{"compound": "W3Nb3C5", "space_group": "Cm, monoclinic", "system": "-0.8% (001) biaxial strain", "method": "r2SCAN", "density of states within about 0.4 eV of the Fermi level [states/eV per atom]": 0.400, "energy relative to the unstrained cell [meV/atom]": 2.085, "mean in-plane stress, positive in tension [GPa]": -3.478}
{"compound": "Ni2GeSi", "space_group": "P4/mmm, tetragonal", "method": "MACE-MPA-0 (machine-learned potential)", "energy of formation [eV per atom]": -0.21}
{"compound": "CuRh", "space_group": "R-3m, rhombohedral", "method": "PBEsol", "density of states within about 0.2 eV of the Fermi level [states/eV per atom]": 1.400, "mean Fermi velocity [10⁵ m/s]": 3.262}
{"compound": "GaCs4PCl12", "space_group": "R-3m, rhombohedral", "method": "HSE03", "calculated band gap [eV]": 1.74}
{"compound": "MoWS2Se2", "space_group": "P3m1, trigonal", "system": "+2% strain along [11-20], no Poisson relaxation", "method": "PBE+D3(BJ)", "remark": "doubtful", "mean electron mass [electron masses]": 0.56}
{"compound": "VSSe", "space_group": "P-6m2, hexagonal", "system": "+2% (0001) biaxial strain", "method": "r2SCAN+rVV10", "net moment [μB per atom]": 0.33}
{"compound": "GaSe", "system": "2D form", "method": "LDA", "lowest optical phonon at the zone centre (negative if imaginary) [cm⁻¹]": 54.97}
{"compound": "In3PAs2", "space_group": "I-4m2, tetragonal", "method": "LDA", "elastic constant C44 [GPa]": 39.39, "Poisson's ratio (Hill average)": 0.298, "Vickers hardness (empirical estimate) [GPa]": 4.458, "longitudinal speed of sound in a polycrystal [km/s]": 4.332, "transverse speed of sound in a polycrystal [km/s]": 2.323, "elastic Debye temperature [K]": 258.8}
{"compound": "Al8Co3Ru5", "space_group": "Pmmm, orthorhombic", "method": "SevenNet-l3i5 (machine-learned potential)", "volume [Å³ per atom]": 13.0}
{"compound": "LiH2AlCO5", "space_group": "Imma, orthorhombic", "method": "MACE-MPA-0 (machine-learned potential)", "shear modulus (Hill average) [GPa]": 22.15, "Young's modulus (Hill average) [GPa]": 60.40, "Poisson's ratio (Hill average)": 0.363, "longitudinal speed of sound in a polycrystal [km/s]": 6.778, "transverse speed of sound in a polycrystal [km/s]": 3.139, "elastic Debye temperature [K]": 497.9}
{"compound": "ZrHfO4", "space_group": "Pmmn, orthorhombic", "system": "-1.5% (001) biaxial strain", "method": "PBE0@PBE", "calculated band gap [eV]": 7.10}
{"compound": "cubic PbZrO3", "space_group": "Pm-3m", "method": "LDA", "lowest optical phonon at the zone centre (negative if imaginary) [cm⁻¹]": -149.6}
{"compound": "PbSi5", "space_group": "C2/m", "system": "+3% biaxial strain in the (010) plane", "method": "PET-OMat-S (machine-learned potential)", "energy relative to the unstrained cell [meV/atom]": 17.14, "mean in-plane stress, positive in tension [GPa]": 3.752}
{"compound": "TaSbO5", "space_group": "I4mm, tetragonal", "method": "r2SCAN", "lowest optical phonon at the zone centre (negative if imaginary) [cm⁻¹]": -161.3}
{"compound": "Sr2CaWO6", "space_group": "Pmmn", "method": "PBEsol", "lowest optical phonon at the zone centre (negative if imaginary) [cm⁻¹]": -162.3}
{"compound": "Al2In2S5O", "space_group": "C2, monoclinic", "system": "+2% axial strain in the [100] direction", "method": "PET-OMAD-S+D3(BJ) (machine-learned potential)", "energy relative to the unstrained cell [meV/atom]": 2.027, "uniaxial stress, positive in tension [GPa]": 1.909}